Calculated properties

We ran MACE-MPA-0 (machine-learned potential) on In₄NPSb₂ [R3m] (under biaxial strain of +3% in the (0001) plane) and found that its atomic volume is 29 Å3/atom.

When BaAg₂GaSe₄ [I-42m] is calculated with GGA-PBEsol, the ΔHf is -0.8 eV/atom.